First-principles data

| Crystal | Case | Theory | Remark | Result |
|---|---|---|---|---|
| polar orthorhombic (Pca21) ZrO2 with Sc on 6.25% of the cation sites and compensating vacancies on 1.56% of the O sites | (111) film at +2% biaxial strain, one quasi-random Zr30Sc2O63 cell, uniform polarization reversal with the polar and spacer layers swapping roles | HSE06 on r2SCAN+rVV10 geometries | - | computed electronic band gap (at the transition state) 5.32 eV |
| monoclinic (P21/c) Hf0.5Zr0.5O2 with Zn on 9.38% of the cation sites and compensating vacancies on 4.69% of the O sites | stress-free, one quasi-random Zr15Hf14Zn3O61 cell | r²SCAN | not checked against measurements | computed electronic band gap (counting any defect levels) 4.12 eV |
| (Gd, Ta)-codoped t-ZrO₂ (P42/nmc) with dopants on 3.12% and 3.12% of cation sites, respectively | zero pressure, one Zr₃₀GdTaO₆₄ SQS | HSE06 on r2SCAN+rVV10 geometries | not checked against measurements; 4f levels left out | computed electronic band gap (counting any defect levels) 5.57 eV |
| monoclinic (P21/c) HfO₂ with Al on 6.25% of cation sites and F on 3.12% of anion sites | zero pressure, one Hf₃₀Al₂O₆₂F₂ SQS | HSE06 on r2SCAN+rVV10 geometries | not checked against measurements | computed electronic band gap (counting any defect levels) 5.68 eV |
| monoclinic (P21/c) Hf0.5Zr0.5O2 with Te on 6.25% of the cation sites | stress-free, one quasi-random Hf15Zr15Te2O64 cell | HSE06 on r2SCAN+rVV10 geometries | not checked against measurements | computed electronic band gap (counting any defect levels) 4.42 eV |
| antipolar orthorhombic (Pbca) HfO2 with Lu on 6.25% of the cation sites and Nb on 6.25% of the cation sites | stress-free, one quasi-random Hf28Lu2Nb2O64 cell | r2SCAN+rVV10 | not checked against measurements | computed electronic band gap (counting any defect levels) 3.57 eV |
| (001)-oriented rock-salt SrO/BaO superlattice | layers alternately 2 and 1 cation planes thick, unstressed cell, SG I4/mmm | HSE06 on r2SCAN+rVV10 geometries | not checked against measurements | computed electronic band gap 3.67 eV |
| monoclinic (P21/c) ZrO2 with uncompensated vacancies on 3.12% of the O sites | clamped to the polar phase's (001) plane at 0% biaxial strain, in its own lowest orientation, Zr32O62 cell | HSE06 on r2SCAN+rVV10 geometries | not checked against measurements | computed electronic band gap (counting any defect levels) 1.52 eV |